Task: estimate the r²SCAN with spin–orbit coupling result for hole transport in NaSrAs [P-62m, #189].
Answer: thermoelectric power (TEP) at 600 K with doping of 1e+18 per cubic centimetre 571 μV/K, thermoelectric power (TEP) at 600 K with doping of 1e+19 per cubic centimetre 376 μV/K, thermoelectric power (TEP) at 600 K with doping of 1e+20 per cubic centimetre 203 μV/K and thermoelectric power (TEP) at 600 K with doping of 1e+21 per cubic centimetre 121 μV/K

Task: estimate the HSE06 with spin–orbit coupling result for electrons in ThRu4P12 [Im-3].
Answer: thermoelectric power (TEP) at 600 K with doping of 1e+18 per cubic centimetre 75 μV/K, thermoelectric power (TEP) at 600 K with doping of 1e+19 per cubic centimetre -398 μV/K, thermoelectric power (TEP) at 600 K with doping of 1e+20 per cubic centimetre -370 μV/K and thermoelectric power (TEP) at 600 K with doping of 1e+21 per cubic centimetre -177 μV/K

Q: What does HSE06 with spin–orbit coupling give for electron carriers in BaPd(IO3)4 [P1, #1]?
A: The thermoelectric power (TEP) at 600 K with doping of 1e+18 per cubic centimetre is -733 μV/K, the thermoelectric power (TEP) at 600 K with doping of 1e+19 per cubic centimetre is -535 μV/K, the thermoelectric power (TEP) at 600 K with doping of 1e+20 per cubic centimetre is -337 μV/K and the thermoelectric power (TEP) at 600 K with doping of 1e+21 per cubic centimetre is -138 μV/K.

Q: What does r²SCAN with spin–orbit coupling give for holes in SnC2O4 [C2/c]?
A: The thermoelectric power (TEP) at 600 K with doping of 1e+18 per cubic centimetre is 783 μV/K, the thermoelectric power (TEP) at 600 K with doping of 1e+19 per cubic centimetre is 584 μV/K, the thermoelectric power (TEP) at 600 K with doping of 1e+20 per cubic centimetre is 386 μV/K and the thermoelectric power (TEP) at 600 K with doping of 1e+21 per cubic centimetre is 186 μV/K.

Q: What does HSE06 with spin–orbit coupling give for hole transport in AgMgInSe3 [Cm, #8]?
A: The thermoelectric power (TEP) at 600 K with doping of 1e+18 per cubic centimetre is 644 μV/K, the thermoelectric power (TEP) at 600 K with doping of 1e+19 per cubic centimetre is 445 μV/K, the thermoelectric power (TEP) at 600 K with doping of 1e+20 per cubic centimetre is 248 μV/K and the thermoelectric power (TEP) at 600 K with doping of 1e+21 per cubic centimetre is 72 μV/K.

Q: What does HSE06 with spin–orbit coupling give for hole transport in Sr2Ge3O8 [C2/m, #12]?
A: The thermoelectric power (TEP) at 600 K with doping of 1e+18 per cubic centimetre is 807 μV/K, the thermoelectric power (TEP) at 600 K with doping of 1e+19 per cubic centimetre is 609 μV/K, the thermoelectric power (TEP) at 600 K with doping of 1e+20 per cubic centimetre is 410 μV/K and the thermoelectric power (TEP) at 600 K with doping of 1e+21 per cubic centimetre is 210 μV/K.

Task: estimate the r²SCAN with spin–orbit coupling result for electrons in Zn5TeSe4 [I-4m2].
Answer: thermoelectric power (TEP) at 600 K with doping of 1e+18 per cubic centimetre -320 μV/K, thermoelectric power (TEP) at 600 K with doping of 1e+19 per cubic centimetre -143 μV/K and thermoelectric power (TEP) at 600 K with doping of 1e+20 per cubic centimetre -46 μV/K

Q: What does r²SCAN with spin–orbit coupling give for hole transport in KCaF3 [Pnma, #62] (remark: The holes are so heavy that they may hop rather than move in bands, which the calculation assumes)?
A: The thermoelectric power (TEP) at 600 K with doping of 1e+18 per cubic centimetre is 942 μV/K, the thermoelectric power (TEP) at 600 K with doping of 1e+19 per cubic centimetre is 744 μV/K, the thermoelectric power (TEP) at 600 K with doping of 1e+20 per cubic centimetre is 546 μV/K and the thermoelectric power (TEP) at 600 K with doping of 1e+21 per cubic centimetre is 348 μV/K.

Task: estimate the HSE06 with spin–orbit coupling result for hole transport in GaZr2(PO4)3 [R-3c, #167] (remark: The holes are so heavy that they may hop rather than move in bands, which the calculation assumes).
Answer: thermoelectric power (TEP) at 600 K with doping of 1e+18 per cubic centimetre 761 μV/K, thermoelectric power (TEP) at 600 K with doping of 1e+19 per cubic centimetre 563 μV/K, thermoelectric power (TEP) at 600 K with doping of 1e+20 per cubic centimetre 364 μV/K and thermoelectric power (TEP) at 600 K with doping of 1e+21 per cubic centimetre 158 μV/K

Q: What does r²SCAN with spin–orbit coupling give for electrons in Bi2InS4F [C2/m]?
A: The thermoelectric power (TEP) at 600 K with doping of 1e+18 per cubic centimetre is -637 μV/K, the thermoelectric power (TEP) at 600 K with doping of 1e+19 per cubic centimetre is -439 μV/K, the thermoelectric power (TEP) at 600 K with doping of 1e+20 per cubic centimetre is -245 μV/K and the thermoelectric power (TEP) at 600 K with doping of 1e+21 per cubic centimetre is -85 μV/K.

Q: What does r²SCAN with spin–orbit coupling give for electron carriers in beta-SiB3?
A: The thermoelectric power (TEP) at 600 K with doping of 1e+18 per cubic centimetre is -612 μV/K, the thermoelectric power (TEP) at 600 K with doping of 1e+19 per cubic centimetre is -414 μV/K, the thermoelectric power (TEP) at 600 K with doping of 1e+20 per cubic centimetre is -224 μV/K and the thermoelectric power (TEP) at 600 K with doping of 1e+21 per cubic centimetre is -65 μV/K.

Task: estimate the r²SCAN with spin–orbit coupling result for electron carriers in tetragonal AgTaO3.
Answer: thermoelectric power (TEP) at 600 K with doping of 1e+18 per cubic centimetre -665 μV/K, thermoelectric power (TEP) at 600 K with doping of 1e+19 per cubic centimetre -468 μV/K, thermoelectric power (TEP) at 600 K with doping of 1e+20 per cubic centimetre -274 μV/K and thermoelectric power (TEP) at 600 K with doping of 1e+21 per cubic centimetre -106 μV/K

Q: What does HSE06 with spin–orbit coupling give for electrons in CuMg2GaS4 [I-42m]?
A: The thermoelectric power (TEP) at 600 K with doping of 1e+18 per cubic centimetre is -404 μV/K, the thermoelectric power (TEP) at 600 K with doping of 1e+19 per cubic centimetre is -214 μV/K and the thermoelectric power (TEP) at 600 K with doping of 1e+20 per cubic centimetre is -73 μV/K.

Task: estimate the HSE06 result for hole transport in BaErCuS3 [Cmcm, #63].
Answer: thermoelectric power (TEP) at 600 K with doping of 1e+18 per cubic centimetre 634 μV/K, thermoelectric power (TEP) at 600 K with doping of 1e+19 per cubic centimetre 437 μV/K, thermoelectric power (TEP) at 600 K with doping of 1e+20 per cubic centimetre 252 μV/K and thermoelectric power (TEP) at 600 K with doping of 1e+21 per cubic centimetre 105 μV/K

Task: estimate the r²SCAN with spin–orbit coupling result for electrons in HgCd2S3 [Cmc21].
Answer: thermoelectric power (TEP) at 600 K with doping of 1e+18 per cubic centimetre -320 μV/K, thermoelectric power (TEP) at 600 K with doping of 1e+19 per cubic centimetre -145 μV/K and thermoelectric power (TEP) at 600 K with doping of 1e+20 per cubic centimetre -47 μV/K

Q: What does HSE06 with spin–orbit coupling give for electron carriers in C6H6BrCdNO3 [P-1, #2]?
A: The thermoelectric power (TEP) at 600 K with doping of 1e+18 per cubic centimetre is -713 μV/K, the thermoelectric power (TEP) at 600 K with doping of 1e+19 per cubic centimetre is -514 μV/K, the thermoelectric power (TEP) at 600 K with doping of 1e+20 per cubic centimetre is -315 μV/K and the thermoelectric power (TEP) at 600 K with doping of 1e+21 per cubic centimetre is -110 μV/K.

Q: What does HSE06 with spin–orbit coupling give for hole transport in alpha-Hg2MoO4 [C2/c, #15]?
A: The thermoelectric power (TEP) at 600 K with doping of 1e+18 per cubic centimetre is 642 μV/K, the thermoelectric power (TEP) at 600 K with doping of 1e+19 per cubic centimetre is 444 μV/K, the thermoelectric power (TEP) at 600 K with doping of 1e+20 per cubic centimetre is 258 μV/K and the thermoelectric power (TEP) at 600 K with doping of 1e+21 per cubic centimetre is 111 μV/K.

Q: What does HSE06 with spin–orbit coupling give for electron carriers in Rb2PtH4 [P42/mnm, #136]?
A: The thermoelectric power (TEP) at 600 K with doping of 1e+18 per cubic centimetre is -737 μV/K, the thermoelectric power (TEP) at 600 K with doping of 1e+19 per cubic centimetre is -539 μV/K, the thermoelectric power (TEP) at 600 K with doping of 1e+20 per cubic centimetre is -341 μV/K and the thermoelectric power (TEP) at 600 K with doping of 1e+21 per cubic centimetre is -148 μV/K.

Task: estimate the HSE06 with spin–orbit coupling result for holes in Au2S [Pn-3m].
Answer: thermoelectric power (TEP) at 600 K with doping of 1e+18 per cubic centimetre 529 μV/K, thermoelectric power (TEP) at 600 K with doping of 1e+19 per cubic centimetre 335 μV/K, thermoelectric power (TEP) at 600 K with doping of 1e+20 per cubic centimetre 169 μV/K and thermoelectric power (TEP) at 600 K with doping of 1e+21 per cubic centimetre 86 μV/K

Task: estimate the r²SCAN with spin–orbit coupling result for hole transport in Th2N2S [P-3m1, #164].
Answer: thermoelectric power (TEP) at 600 K with doping of 1e+18 per cubic centimetre 700 μV/K, thermoelectric power (TEP) at 600 K with doping of 1e+19 per cubic centimetre 502 μV/K, thermoelectric power (TEP) at 600 K with doping of 1e+20 per cubic centimetre 303 μV/K and thermoelectric power (TEP) at 600 K with doping of 1e+21 per cubic centimetre 110 μV/K

Q: What does HSE06 with spin–orbit coupling give for electron carriers in BaSr2As2 [P-3m1, #164]?
A: The thermoelectric power (TEP) at 600 K with doping of 1e+18 per cubic centimetre is -642 μV/K, the thermoelectric power (TEP) at 600 K with doping of 1e+19 per cubic centimetre is -445 μV/K, the thermoelectric power (TEP) at 600 K with doping of 1e+20 per cubic centimetre is -253 μV/K and the thermoelectric power (TEP) at 600 K with doping of 1e+21 per cubic centimetre is -101 μV/K.

Q: What does HSE06 with spin–orbit coupling give for holes in La2TiO5 [Pnma]?
A: The thermoelectric power (TEP) at 600 K with doping of 1e+18 per cubic centimetre is 762 μV/K, the thermoelectric power (TEP) at 600 K with doping of 1e+19 per cubic centimetre is 564 μV/K, the thermoelectric power (TEP) at 600 K with doping of 1e+20 per cubic centimetre is 365 μV/K and the thermoelectric power (TEP) at 600 K with doping of 1e+21 per cubic centimetre is 166 μV/K.

Q: What does HSE06 with spin–orbit coupling give for electron carriers in Cd4TeS3 [R3m, #160]?
A: The thermoelectric power (TEP) at 600 K with doping of 1e+18 per cubic centimetre is -297 μV/K, the thermoelectric power (TEP) at 600 K with doping of 1e+19 per cubic centimetre is -162 μV/K and the thermoelectric power (TEP) at 600 K with doping of 1e+20 per cubic centimetre is -52 μV/K.

Task: estimate the HSE06 with spin–orbit coupling result for electron carriers in Zn3Al2Se6 [R3, #146].
Answer: thermoelectric power (TEP) at 600 K with doping of 1e+18 per cubic centimetre -362 μV/K, thermoelectric power (TEP) at 600 K with doping of 1e+19 per cubic centimetre -176 μV/K and thermoelectric power (TEP) at 600 K with doping of 1e+20 per cubic centimetre -56 μV/K